Simulation summary

According to PBEsol on HSE06 geometries, C on O's site next to Mg on Zr's site in monoclinic ZrO2 (space group P21/c) (charge 0, spin 1, on the O site with 3 Zr at a mean 2.09 Å, about C1 symmetry, nucleus: Zr with 6 O at 2.04 to 2.32 Å and 1 C at 2.52 Å, 2.52 Å from the atom with the most spin) (remark: the isotropic part lacks core polarization) has an anisotropic component (A∥ − A_iso)/2 of the ⁹¹Zr hyperfine tensor of -5.09 MHz.